Compound	Symmetry	System	Functional	net spin moment [Bohr magnetons per atom]
MnFeS2O8	C2/m	1 + 1 superlattice	PBE+U	0.75